- Cu₂Ni (No. 225): r2SCAN meta-GGA shear modulus (Hill average) 3.50 GPa, Young's modulus (Hill average) 10.42 GPa, elastic constant C11 141.2 GPa, elastic constant C12 132.3 GPa, elastic constant C44 2.97 GPa, Poisson's ratio (Hill average) 0.487
- ZnLiPS₄ (No. 82): DFT (PBEsol) hole mass (harmonic mean over directions) 0.921 m_e